Simulation summary

MgCo5MnO12 (P1)
functional: r2SCAN+U+rVV10
Curie–Weiss temperature: -27 K

C16H18Cs2N4O12V2 (P-1)
functional: r2SCAN+rVV10 shifted to the HSE06 gap
refractive index at 589 nm in a direction 45° from the b axis: 1.70
refractive index at 589 nm at 36° to the c axis: 1.95
refractive index at 589 nm for light polarized at 29° to a: 2.59

Fe2Pt5 (C2/c)
functional: r2SCAN
44 component of the elastic stiffness tensor in Voigt notation: 53.0 GPa
55 component of the elastic stiffness tensor in Voigt notation: 91.8 GPa
66 component of the elastic stiffness tensor in Voigt notation: 63.3 GPa
15 component of the elastic stiffness tensor in Voigt notation: -3.8 GPa
25 component of the elastic stiffness tensor in Voigt notation: -9.4 GPa
35 component of the elastic stiffness tensor in Voigt notation: -5.4 GPa

CrCs2S3 (Cmce)
functional: r2SCAN+rVV10
net magnetization: 0.33 μB per atom